With HSE06 on r²SCAN geometries, we obtain for an O atom (bonded to 1 Ga and 3 Zn; 2.73 Å from the defect) at an O vacancy holding one H (charge -1; as H on metal; the missing O was bonded to 2 In and 2 Zn; nearest metals In at 2.0 Å, Zn at 2.0 Å, In at 2.5 Å, Zn at 2.8 Å and Ga at 3.6 Å) in amorphous InGaZnO<sub>4</sub> (remark: such values missed their lab check; a learned potential made the glass; it may ionize in a larger cell; metals trap two of the electrons, and in HSE06 such forms are almost never as stable as charge +1) a nuclear quadrupole coupling constant C_Q of ¹⁷O of 3.70 MHz.